Simulation summary

PBEsol gives Ag4Yb (space group I4/m) a ΔE(f → empty bands) in the Hubbard-I limit of 0.1 eV.